First-principles data

[r²SCAN with half a core hole] amorphous InZnO_x (In/Zn = 1/5), O atom (neighbours Zn at 2.00 Å (which has 4 O), Zn at 2.11 Å (4 O), In at 2.15 Å (6 O), In at 2.21 Å (5 O)), defect-free, quenched sample 5, 1 eV broadening, energy scale calibrated to ZnO's measured peak (remark: such values missed their lab check; a learned potential made the glass): oxygen K-edge XAS onset (0.25 Mb cross-section threshold) = 531.14 eV, absorption-weighted mean photon energy ⟨E⟩ at the O K edge from 528 to 548 eV = 538.35 eV, X-ray absorption peak energy E_p (O K edge, 1st of 3 peaks) = 533.2 eV, O K-edge NEXAFS peak energy (2nd peak out of 3) = 535.0 eV, energy of the 3rd of 3 absorption maxima at the oxygen K edge = 538.5 eV